First-principles data

4H-SiC, C–P complex (C$_{i}$–P$_{Si}$), 4H polytype, charge +1, spin 1, on the hexagonal site of Si, about Cs symmetry, nucleus: C with 4 Si at 1.85 to 1.89 Å, 2.73 Å from the atom with the most spin, mean of 2 alike
functional: PBEsol on HSE06 geometries
¹³C isotropic hyperfine parameter a$_{iso}$: 15.1 MHz
b(¹³C) (where A∥ = a + 2b): 2.09 MHz
∫(ρ↑ − ρ↓) dV over the atom's Voronoi cell: 0.042 electrons